| Formula | Symmetry | Method | Volume per atom [Å3/atom] |
|---|---|---|---|
| tetragonal Fe₇Co₄Ni₃ | P4/mmm, #123 | PBEsol | 11 |